Simulation summary

Task: estimate the r²SCAN result for a fluorine–silicon defect pair (F_i–Si_Ga) in gallium mononitride (charge 0, Cs symmetry, local vibrational mode: the highest of 10 found about its light atoms) (remark: further local modes may be missing).
Answer: harmonic vibrational frequency 844 1/cm and harmonic LVM frequency for ¹⁵N instead of ¹⁴N at one nitrogen located 1.84 Å from the defect silicon 821 1/cm

Task: estimate the rev-vdW-DF2 result for the band of the C-H stretch of CH3 bonded to N (the higher in wavenumber of 2 such; 2 modes per cell) at the reacting site after the step SiMe3(NMe2) → SiMe3* + NMe2* on clean germanium (100) surface with p(2×2) dimer buckling (1.3 nm² cell) (remark: the product may have lower forms).
Answer: intensity-weighted average harmonic wavenumber 2903 1/cm

Task: estimate the r2SCAN+rVV10 result for the band of the antisymmetric La-O stretch of O bonded to three La and Si (mixed with the skeletal bend at Si bonded to three C and O; skeletal bend at La bonded to six O; one mode per cell) at the reacting site after the step O-H* + SiMe3(NMe2) → O-SiMe3* + HNMe2 on hydroxylated hexagonal La2O3(0001) surface with 10.0 OH/nm² (1.2 nm² cell) (remark: such values missed their lab check in r2SCAN+rVV10; one of several forms of this termination; the product may have lower forms; less sure, as it couples to atoms that were held).
Answer: harmonic frequency 316 1/cm and harmonic wavenumber after deuteration (H → D) 289 1/cm

Task: estimate the PBEsol at r2SCAN's lattice result for interstitial O next to interstitial O in bixbyite In2O3 (Ia-3) (charge -2, C1 symmetry, local vibrational mode: the 2nd highest of 5) (remark: its lab check passed, but had no case like this).
Answer: harmonic mode frequency ω (80-site supercell, Brillouin zone sampled at one point) 695 1/cm

Q: What does r2SCAN+rVV10 give for the band of the O-C stretch of CH3 bonded to O (2 modes per cell) at the reacting site after the step N-H* + SiPh(OMe)3 → N-SiPh(OMe)2* + MeOH on (0001) surface of β-Si3N4 bearing 6.0 NH2 and 6.0 NH per square nanometer (1.5 nm² cell) (remark: such values missed their lab check in r2SCAN+rVV10; the product may have lower forms)?
A: The intensity-weighted average harmonic wavenumber is 1089 1/cm and the harmonic wavenumber after deuteration (H → D) is 1109 1/cm.

Task: estimate the r2SCAN+rVV10 result for a gain peak (mostly the C-H stretch of CH3 bonded to N) in the infrared difference spectrum (after less before, reacting groups only, field normal to the surface, 20 cm-1 line width) of the step La-O-H* + Hf(NMe2)4 → La-O-Hf(NMe2)3* + HNMe2 (earlier: LaCp3 binds at O-H and loses Cp as CpH, then H2O replaces the grafted group's Cp with OH, releasing CpH (twice)) on OH-terminated α-cristobalite SiO2(101) with 4.9 single Si-OH groups per nm² (1.6 nm² cell) (remark: such values missed their lab check in r2SCAN+rVV10; other bonds also changed, which the equation doesn't show; the product may have lower forms).
Answer: harmonic frequency 2959 1/cm

Task: estimate the RPBE at r2SCAN's lattice result for a tin–beryllium defect pair (Sn_In–Be_In) in indium monophosphide (charge 0, Cs symmetry, local vibrational mode: the highest of 6).
Answer: harmonic mode frequency ω (64-site supercell, Brillouin zone sampled at one point) 487 1/cm

Q: What does rev-vdW-DF2 give for the band of the Hf-O stretch of O bonded to Hf and In (mixed with the In-O stretch of O bonded to Hf and In; one mode per cell) at the reacting site after the step O-H* + O-HfCl3* → (O)2HfCl2* + HCl (earlier: HfCl4 binds at O-H and loses Cl as HCl) on amorphous InGaZnO4 with 6.9 OH per nm² (1.2 nm² cell) (remark: such values missed their lab check in r2SCAN+rVV10; one small patch, and a learned potential made the glass; the product may have lower forms)?
A: The harmonic frequency is 841 1/cm.

Task: estimate the r2SCAN+rVV10 result for the band of the symmetric C-H stretch of CH3 bonded to Pt (3 modes per cell) at the reacting site after the step Pt(MeCp)Me3 → C9H15Pt* + H* (Pt(MeCp)Me3 dissociates at a C-H bond of the ring's methyl) on (2×2)-O/Ru(0001), 0.25 ML in hcp hollow sites (1.0 nm² cell) (remark: such values missed their lab check in r2SCAN+rVV10; the product may have lower forms).
Answer: intensity-weighted average harmonic wavenumber 3017 1/cm, anharmonic wavenumber estimated from a Morse potential 2886 1/cm and harmonic wavenumber after deuteration (H → D) 2157 1/cm

Task: estimate the r²SCAN result for a vacancy–carbon defect pair (V_B–C_As) in cubic boron monoarsenide (charge -1, C3v symmetry, local vibrational mode: the highest of 5, 2-fold degenerate) (remark: the ground state's spin is unsure; another spin is lower in r2SCAN).
Answer: harmonic vibrational frequency 869 1/cm, harmonic mode frequency ω (64-site supercell, Brillouin zone sampled at one point) 885 1/cm and harmonic frequency with ¹³C substituted for ¹²C at the defect C atom 849 1/cm

Q: What does r2SCAN+rVV10 give for the band of the symmetric Hf-Cl stretch of Cl bonded to Hf (mixed with the motion of the slab's own bonds; one mode per cell) at the reacting site after the step O-H* + O-HfCl3* → (O)2HfCl2* + HCl (earlier: HfCl4 binds at O-H and loses Cl as HCl) on fully passivated Si(100)-2×1 with one OH on each dimer atom along one side of the row and one H on each along the other (1.2 nm² cell) (remark: the product may have lower forms; less sure, as it couples to atoms that were held)?
A: The harmonic frequency is 374 1/cm and the harmonic wavenumber after deuteration (H → D) is 374 1/cm.

Q: What does HSE06 at r2SCAN's lattice give for Si on Hf's site next to Si on Hf's site in HfSiO4 (I41/amd) (charge +3, C1 symmetry, local vibrational mode: the 2nd highest of 4 found about its light atoms, in a phonon gap) (remark: its lab check passed, but had no case like this; further local modes may be missing)?
A: The harmonic vibrational frequency is 760 1/cm.

Q: What does PBEsol at r2SCAN's lattice give for a silicon–gallium defect pair (Si_Al–Ga_Al) in theta-aluminum(III) oxide (charge -1, C1 symmetry, local vibrational mode: the only one, mainly a stretch of O-Si) (remark: its lab check passed, but had no case like this)?
A: The harmonic vibrational frequency is 1021 1/cm.

Task: estimate the rev-vdW-DF2 result for the band of the C-H stretch of CH bonded to two C and Hf (10 modes per cell) at the reacting site after the step O-H* + HfCp2Cl2 → O-Hf(C5H5)2Cl* + HCl on hydroxylated m-HfO2(-111) (2.3 terminal OH and 2.3 μ-OH per nm²) (1.3 nm² cell) (remark: such values missed their lab check in r2SCAN+rVV10; the product may have lower forms).
Answer: intensity-weighted average harmonic wavenumber 3124 1/cm

Task: estimate the HSE06 at r2SCAN's lattice result for Cu on Zn's site next to interstitial Li in wurtzite ZnO (P63mc) (charge +1, C1 symmetry, local vibrational mode: the highest of 2, mainly a stretch of O-Li) (remark: its lab check passed, but had no case like this; may lie within the host's longitudinal optical band).
Answer: harmonic vibrational frequency 620 1/cm

Task: estimate the PBEsol at r2SCAN's lattice result for a substitutional oxygen impurity at the arsenic site in aluminium arsenide (charge +1, C3v symmetry, local vibrational mode: the 2nd highest of 5) (remark: the structure may be metastable in r2SCAN; may lie within the host's longitudinal optical band).
Answer: harmonic mode frequency ω (64-site supercell, Brillouin zone sampled at one point) 405 1/cm

Task: estimate the r²SCAN result for Al on Si's site next to interstitial H in 3C-SiC (F-43m) (3C polytype, charge 0, Cs symmetry, local vibrational mode: the highest of 3, mainly a stretch of C-H) (remark: rough, as the stretch pulls hard on its neighbours).
Answer: harmonic vibrational frequency 2840 1/cm, ω_harm (defect H → D) 2085 1/cm and harmonic LVM frequency ω with ¹³C instead of ¹²C at one C neighbor 1.10 Å from the defect H atom 2832 1/cm

Task: estimate the GGA-PBEsol result for the band of the rock of CH3 bonded to two Rh (the lower in wavenumber of 2 such; one mode per cell) at the reacting site after the step AlMe3 → AlMe2* + Me* on bare Rh(111) (1.0 nm² cell) (remark: such values missed their lab check in r2SCAN+rVV10; the product may have lower forms).
Answer: harmonic frequency 622 1/cm

Task: estimate the PBEsol at r2SCAN's lattice result for a vacancy–nitrogen defect pair (V_As–N_As) in gallium monoarsenide (charge +1, C1 symmetry, local vibrational mode: the highest of 3, mainly a stretch of Ga-N) (remark: the cell may be too small).
Answer: harmonic mode frequency ω (64-site supercell, Brillouin zone sampled at one point) 514 1/cm

Task: estimate the r2SCAN+rVV10 result for the band of the antisymmetric C-H stretch of CH3 bonded to N (2 modes per cell) at the reacting site after the step NMe2* → MeN=CH2* + H* (earlier: NMe2 is adsorbed alone) on clean Mo(110) (1.1 nm² cell) (remark: such values missed their lab check in r2SCAN+rVV10; the product may have lower forms).
Answer: intensity-weighted average harmonic wavenumber 3069 1/cm, anharmonic wavenumber estimated from a Morse potential 2936 1/cm and harmonic wavenumber after deuteration (H → D) 2275 1/cm

Task: estimate the r²SCAN result for a hydrogen–sulfur defect pair (H_i–S_C) in cubic diamond (carbon) (charge +1, C3v symmetry, local vibrational mode: the 2nd highest of 2, a bend or wag of H across its bond to S, 2-fold degenerate).
Answer: harmonic vibrational frequency 1965 1/cm, harmonic frequency from the reduced set of displacements used to compare functionals 1976 1/cm and ω_harm (defect H → D) 1446 1/cm

Task: estimate the PBEsol at r2SCAN's lattice result for a phosphorus–gallium defect pair (P_Ge–Ga_Si) in zinc-blende Si0.5Ge0.5 (an ordered alloy, charge 0, C3v symmetry, local vibrational mode: the highest of 4, 2-fold degenerate).
Answer: harmonic mode frequency ω (64-site supercell, Brillouin zone sampled at one point) 423 1/cm

Q: What does r²SCAN give for Si on Zr's site next to a vacancy of O in monoclinic ZrO2 (P21/c) (charge +2, at a 4-fold site of O and a 3-fold site of O, C1 symmetry, local vibrational mode: the highest of 2, mainly a stretch of O-Si) (remark: its lab check passed, but had no case like this; may lie within the host's longitudinal optical band)?
A: The harmonic vibrational frequency is 848 1/cm, the harmonic LVM frequency ω with ³⁰Si instead of ²⁸Si as the defect Si atom is 843 1/cm and the harmonic vibrational frequency with ¹⁸O substituted for ¹⁶O at an O site 1.66 Å from the defect Si atom is 816 1/cm.

Q: What does r²SCAN give for C on S's site next to C on S's site in 2H-WS2 (P63/mmc) (2H polytype, at the measured lattice, charge -2, D3h symmetry, local vibrational mode: the 3rd highest of 5, shared by the defect's C and C)?
A: The harmonic vibrational frequency is 674 1/cm and the harmonic LVM frequency ω of the doubly ¹³C-labeled defect (both ¹²C replaced) is 649 1/cm.